First-principles data

compound & system & method & remark & isotropic 183W hyperfine parameter at the most spin-polarized atom in charge state +1 [MHz] \\
\hline
W_Zn with added H near the a-HfO$_2$/a-InGaZn$_4$O$_7$ interface & within non-crystalline HfO$_2$, 0.3 Å from interface no. 1 & HSE06 & one site in one model; its depth differs with its charge; this method missed its lab check & -96.7 \\